Task: estimate the r²SCAN result for Sc3RhO6 (R-3).
Answer: net spin moment 0.00 Bohr magnetons per atom

Task: estimate the r²SCAN result for GdAlO₃ perovskite (No. 62) (temperature: 300).
Answer: relative weight of four-phonon processes in the scattering of heat-conducting phonons at room temperature (r2SCAN Boltzmann transport) 4.0 % and phonon MFP at 50% of cumulative κL at room temperature from the Boltzmann transport equation with r2SCAN 90.8 nm